DyMn2Ge2(100) slab (I4/mmm), 3.9 Å film; PBEsol+SOC; DOS near EF (about ±0.2 eV) 1.765 states/eV per atom; largest on-site spin moment 4.448 Bohr magnetons; maximum absolute local orbital moment 2.919 Bohr magnetons
Ta2RuNiSn2 (I-42d), osmium on the ruthenium site (OsRu), 1 in 4; WC (remark: doubtful: it includes the strain energy of another functional's geometry); energy of substitution 0.32 eV